Simulation summary

## Al1 Mn1 Ni1 (P4/nmm, No. 129)
PET-OMat-S (machine-learned potential) results
c44: 138.0 GPa
Poisson's ratio (Voigt–Reuss–Hill average): 0.284
longitudinal sound velocity vl (polycrystalline): 6.642 km s⁻¹
polycrystalline transverse sound velocity: 3.648 km s⁻¹
elastic Debye temperature θD: 535.1 K

## GdFClI (R3m)
HSE06+D3(BJ) results
bulk modulus: 36 GPa

## Cu3Au-type TiZn3
DFT (r2SCAN) results
N(E) within ~0.2 eV of EF: 0.749 states/eV per atom
Fermi velocity averaged over the Fermi surface: 3.853 10⁵ m/s

## Ga1 Ni1 Y1 (P-6m2, No. 187)
optB86b-vdW results
mean atomic volume: 18.4 Å³/atom

## Pt5 Sn1 (P-62m, No. 189)
DFT (PBEsol) results
lowest optical-branch frequency at the BZ center (negative for an imaginary mode): 48.62 cm-1

## Hf1 Pt1 S4 (P-3m1, No. 164), biaxially strained by -2% in the (0001) plane
rVV10 results
mean atomic volume: 20.6 Å³/atom

## A15 Ta3Pt
EAM (force field) results
mean atomic volume: 18.1 Å³/atom

## Ge1 O8 Si1 Zr2 (I-4m2, No. 119)
DFT (r2SCAN) results
mean atomic volume: 11.4 Å³/atom

## Ca1 Hf2 O7 Zr1 (C2, No. 5)
hybrid DFT (HSE06) results
calculated electronic band gap: 6.15 eV

## Br2 Cl4 In1 Li1 Na2 (P1, No. 1), uniaxially strained by +0.8% along [100]
DFT (LDA) results
calculated lowest direct band-gap energy E_dir: 3.220 eV

## Ag1 Sc1 Se2 (P3m1, No. 156)
DFT (LDA) results
harmonic average of the effective mass of holes over crystal directions: 0.292 m_0

## Cl6 Sn1 Zr1 (R-3, No. 148), uniaxially strained by +0.8% along [0001]
DFT (LDA) results
remark: without LO-TO splitting
highest phonon wavenumber at q = 0 (without LO–TO splitting): 331 cm-1